Simulation summary

| Formula | Case | Theory | Remark | Gibbs energy ΔG of the post-reactive complex relative to the reactants at infinite separation (25 °C) [kJ mol⁻¹] |
|---|---|---|---|---|
| breaking of the In-P bond in a cluster model of InP, In(OH)2(H2O)-PH2, on reaction with HF in the aqueous phase | 1 M etchant, 4 more waters treated explicitly, bond from the metal to the incoming group forms first | LC-ωPBE-D3(BJ)/SMD//B3LYP-D4 | this method missed its lab check; includes the metal's uptake of water; the metal may hold too few waters | -7.0 |